Simulation summary

DFT (r2SCAN) predicts that Te5 Zr1 in Cmcm, orthorhombic (remark: only rough, in a semimetal) has a ratio of the second-greatest to the greatest of the three principal plasma energies of 0.89.
DFT (r2SCAN) gives Al5 Mn3 in I4/mmm, tetragonal a ratio of the second-greatest to the greatest of the three principal plasma energies of 1, a share of sunlight that a flat surface absorbs of 42 %, a transmittance of daylight through a film 10 nm thick of 18 %, a plasmonic quality −ε1/ε2 at 300 nm of 0.21, a reflectance at 300 nm of 53 % and a contrast of the reflectance between polarisations at 300 nm of 5 points.
r2SCAN+rVV10 gives Pd3Ge2 in Cmcm a ratio of the second-greatest to the greatest of the three principal plasma energies of 0.65, a share of sunlight that a flat surface absorbs of 37 %, a transmittance of daylight through a film 10 nm thick of 26 %, a plasmonic quality −ε1/ε2 at 633 nm of 0.20, a reflectance at 633 nm of 58 % and a contrast of the reflectance between polarisations at 633 nm of 15 points.
DFT (r2SCAN) gives Ca1 Cu4 In1 in F-43m, cubic a ratio of the second-greatest to the greatest of the three principal plasma energies of 1, a share of sunlight that a flat surface absorbs of 39 %, a transmittance of daylight through a film 10 nm thick of 18 %, a plasmonic quality −ε1/ε2 at 800 nm of 0.00, a reflectance at 800 nm of 53 % and a contrast of the reflectance between polarisations at 800 nm of 0 points.
DFT (r2SCAN) predicts that B2 La3 N4 in Immm, orthorhombic has a ratio of the second-greatest to the greatest of the three principal plasma energies of 0.81, a share of sunlight that a flat surface absorbs of 73 %, a transmittance of daylight through a film 10 nm thick of 68 %, a plasmonic quality −ε1/ε2 at 633 nm of 0.00, a reflectance at 633 nm of 20 % and a contrast of the reflectance between polarisations at 633 nm of 16 points.
DFT (r2SCAN) predicts that A15 Nb3Ga in Pm-3n, cubic has a ratio of the second-greatest to the greatest of the three principal plasma energies of 1, a share of sunlight that a flat surface absorbs of 37 %, a transmittance of daylight through a film 10 nm thick of 18 %, a plasmonic quality −ε1/ε2 at 633 nm of 0.0228, a reflectance at 633 nm of 61 % and a contrast of the reflectance between polarisations at 633 nm of 0 points.
r2SCAN+rVV10 gives Zr3AlC2 MAX phase a ratio of the second-greatest to the greatest of the three principal plasma energies of 1, a share of sunlight that a flat surface absorbs of 50 %, a transmittance of daylight through a film 10 nm thick of 29 %, a plasmonic quality −ε1/ε2 at 633 nm of 0.00, a reflectance at 633 nm of 45 % and a contrast of the reflectance between polarisations at 633 nm of 12 points.
DFT (r2SCAN) predicts that Co2 Hf1 Pa1 in P21/m, monoclinic has a ratio of the second-greatest to the greatest of the three principal plasma energies of 0.89, a share of sunlight that a flat surface absorbs of 40 %, a transmittance of daylight through a film 200 nm thick of 0.00 %, a plasmonic quality −ε1/ε2 at 555 nm of 0.00, a reflectance at 555 nm of 58 % and a contrast of the reflectance between polarisations at 555 nm of 2 points.